Computed values

According to r2SCAN, LiAu2Sn (space group P63/mmc) has a net magnetization of 0.00 μB per atom.